Computed values

## a-Si3N4 with 4.3 NH2/nm² and 4.3 NH/nm², reaction N-H* + Hf(OiPr)4 → N-Hf(OiPr)3* + iPrOH (Hf(OiPr)4 = tetraisopropoxohafnium) at a full inhibitor layer of acetylacetone (enol) (bound by Hacac + NH2* → C5H7O2* + NH3; 3.4 per nm²), less one molecule per cell,, 1.16 nm² cell
ωB97M-V//r2SCAN+rVV10 results
remark: not checked against measurements; from a constrained structure, not a true saddle; its edge-sharing tetrahedra may be unusually reactive; one patch of a glass that a learned potential made; the slab has a lower form
transition-state energy referenced to the reactants at infinite separation: 1.09 eV
change in transition-state energy due to the inhibitor (inhibited − uninhibited, most favorable site on each): 2.31 eV

## the gas-phase reaction Ge(hmds)2 + H2O → Ge(hmds)(OH) + SiMe3(NHSiMe3), hmds: bis(trimethylsilyl)amido
ωB97M-V//PBE0-D3(BJ) results
remark: not checked against measurements
reaction enthalpy change, ΔH_rxn (298 K): -44.3 kJ/mol
G(products) − G(reactants) at 298 K and 1 bar: -67 kJ/mol
G(products) − G(reactants) at 500 K and 1 bar: -83 kJ/mol
G(products) − G(reactants) at 700 K and 1 bar: -100 kJ/mol

## Zn at the coincidence interface of Ru(0001) with N-terminated TiN(111), one solute atom per 1.01 nm², matched at 16:13 surface cells, rotated by 13.9°, TiN strained by 0.3% and 0.3%
DFT-PBEsol results
remark: the same calculation in r2SCAN missed its lab check; an idealized interface, with no sites tried inside the TiN
Δ(2γ_int) per solute atom in the Rice-Wang model, solute on the TiN fracture surface (negative = embrittling): -0.61 eV

## wz-GaN with a cation-site B concentration of 4.17%, (0001) film at +3% biaxial strain, one quasi-random Ga46B2N48 cell
DFT-PBEsol results
remark: not checked against measurements
lattice parameter a: 3.251 Å
lattice constant c: 5.071 Å

## adsorbed MoCl5 on clean anatase-TiO2(101), coverage 0.86 per nm², intact
rev-vdW-DF2//r2SCAN+rVV10 results
remark: not checked against measurements
E_slab+ads − E_slab − E_ads,free: -1.67 eV

## low-density non-crystalline InGaZnO4 (mass density 5.53 g/cm³), O atom (bonded to 2 In, 1 Ga and 1 Zn; 3.13 Å from the defect) at an O vacancy holding one H (charge +1; as H on metal; the missing O was bonded to 2 In and 1 Zn; nearest metals In at 1.9 Å, In at 2.0 Å, In at 3.2 Å, Zn at 3.4 Å and In at 3.4 Å)
DFT-r2SCAN results
remark: such values missed their lab check; a learned potential made the glass; includes a lasting rearrangement of the glass
electric quadrupole coupling constant C_Q of the O-17 nucleus: -2.81 MHz
quadrupolar asymmetry: 0.37

## gadolinium- and titanium-doped Pca2_1 ZrO2 with the two dopants on 12.5% and 6.25% of the cation sites respectively and 3.12% of the O sites vacant for charge compensation, stress-free, one quasi-random Zr26Gd4Ti2O62 cell, single domain, axis 1 the long one and 3 along the polarization as counted from fluorite
r2SCAN+rVV10 results
remark: not checked against measurements; the polar phase is strongly distorted
piezo coefficient d33: -1.2 pm/V
piezo coefficient d31: -0.9 pm/V
piezo coefficient d32: -0.9 pm/V
piezo coefficient d15: 0.7 pm/V
piezo coefficient d24: 11.0 pm/V
d33,f (clamped film, along c): -1.82 pm/V

## nitrided SiO2/Si(001), regular Si-Si bond with added 2 H (charge 0; 1.3 Å into the Si from the interface; nearest its centre are Si at 1.2 Å, H at 1.3 Å and O at 2.0 Å) in a stack
PBEsol on HSE06 geometries results
remark: atoms' shifts narrowly missed their lab check; one small model of the interface
defect-induced initial-state ΔE_B(Si 2p) for one atom at a distance of 1.2 Å from the defect center: -0.10 eV
defect-induced initial-state ΔE_B(O 1s) for one atom at a distance of 2.0 Å from the defect center: 0.02 eV
defect-induced Si 2p XPS binding energy shift in the initial-state approximation for the one atom of the lower-valued of 2 types located 2.4 Å from the center of the defect: -0.01 eV
defect-induced Si 2p XPS binding energy shift in the initial-state approximation for the one atom of the higher-valued of 2 types located 2.4 Å from the center of the defect: 0.07 eV
defect-induced initial-state ΔE_B(Si 2p) for one atom at a distance of 2.7 Å from the defect center: -0.26 eV
defect-induced initial-state ΔE_B(O 1s) for one atom at a distance of 3.1 Å from the defect center: 0.03 eV

## loss of H from cyclo[C(C(C)(CH3))CHCHC(C)CHCH]* to the surface, giving cyclo[C(C(C)(CH3))CHCC(C)CHCH]* + H*, on Ru(10-11)
harmonic transition-state theory on rev-vdW-DF2 results
remark: this method missed its lab check on barriers
log10(k_1/s⁻¹), forward step, T = 200 °C: 6.6
log10(k_1/s⁻¹), forward step, T = 300 °C: 7.7
log10(k_1/s⁻¹), forward step, T = 400 °C: 8.6
log10 of the backward rate constant in site⁻¹ s⁻¹ at 300 °C and unit coverages: 7.6

## the gas-phase dissociative ionization e⁻ + TaF2(OH) → TaF(OH) + F⁺ + 2 e⁻
B2GP-PLYP-D3(BJ)//ωB97X-D3(BJ) results
remark: not checked against measurements; a ground state's spin is unsure
thermochemical threshold at 0 K: 24.05 eV

## gas-phase oxidative addition Ru(dmbd)(CO)2 + CH3OH → RuH(CH3O)(dmbd)(CO)2, dmbd: 2,3-dimethylbutadiene
ωB97X-D3(BJ) results
remark: a species has a lower, rearranged form; the path may end in a higher isomer of the product
r(O···H) in the product (cleaved bond): 3.69 Å
residual O···H Mayer bond order in the product after cleavage of that bond: 0.03
product Ru-O bond length (bond formed by the reaction): 2.12 Å
Ru-O Mayer BO (bond formed, product): 0.68
product Ru-H bond length (bond formed by the reaction): 1.61 Å
Ru-H Mayer BO (bond formed, product): 0.78

## Ti3AuH3 (Pm-3n), r2SCAN structure
HSE06 + Boltzmann transport with a constant mean free path results
remark: not checked against measurements
three-axis average of the transverse orbital MR at a field-mean free path product of 100 T nm: 1.2 %
three-axis average of the transverse orbital MR at a field-mean free path product of 1000 T nm: 53 %
ordinary (orbital) longitudinal magnetoresistance averaged over three axes at a field–mean-free-path product of 100 T nm: 0.15 %
ordinary (orbital) longitudinal magnetoresistance averaged over three axes at a field–mean-free-path product of 1000 T nm: 1.3 %